| formula | case | method | remark | result |
|---|---|---|---|---|
| Si(100)-(2×1), with one H on each dimer atom | reaction Si-H* + Si2Cl6 → Si-Si(SiCl3)Cl2* + HCl (ligand exchange on a hydrogen-ended surface; SiCl3 = trichlorosilyl), 1.18 nm² cell | transition-state theory on ωB97M-V//r2SCAN+rVV10 | not checked against measurements | log rate (base 10, s⁻¹ per free site) with the gas at 1 Torr as the initial state, at 100 °C -19.2; log rate (base 10, s⁻¹ per free site) with the gas at 1 Torr as the initial state, at 200 °C -14.9; log rate (base 10, s⁻¹ per free site) with the gas at 1 Torr as the initial state, at 300 °C -12.2; log rate (base 10, s⁻¹ per free site) with the gas at 1 Torr as the initial state, at 400 °C -10.2; log10 of the surface reaction rate constant in s⁻¹, starting from the adsorbed state, at 100 °C -14.5; log10 of the surface reaction rate constant in s⁻¹, starting from the adsorbed state, at 200 °C -8.7 |
| OH-functionalized amorphous SiO2 (4.1 groups/nm²) | reaction O-H* + SiH3Me → O-SiH2Me* + H2 (first ligand exchange), cell area 1.45 nm² | transition-state theory on HSE06-D3(BJ)//r2SCAN+rVV10 with a CCSD(T) cluster correction | r2SCAN+rVV10 missed its lab check on barriers; one patch of a glass that a learned potential made | lg(r/s⁻¹) per vacant site for reaction from the gas phase at 100 °C and 1 Torr -15.2; lg(r/s⁻¹) per vacant site for reaction from the gas phase at 200 °C and 1 Torr -11.8; lg(r/s⁻¹) per vacant site for reaction from the gas phase at 300 °C and 1 Torr -9.5; lg(r/s⁻¹) per vacant site for reaction from the gas phase at 400 °C and 1 Torr -7.9; base-10 logarithm of the forward reaction rate constant (s⁻¹) from the adsorbed complex at 100 °C -12.0; base-10 logarithm of the forward reaction rate constant (s⁻¹) from the adsorbed complex at 200 °C -7.1 |